Calculated properties

r²SCAN predicts that rhombohedral Sc₅C (scandium carbide) (R3̄m) has a formation energy from the elements of -0.25 eV atom⁻¹.
r²SCAN+U predicts that tetragonal MnGe₂O₆ (P4₂/mnm) has a density ρ of 5.87 g cm⁻³ and an energy relative to competing phases of 0 meV per atom.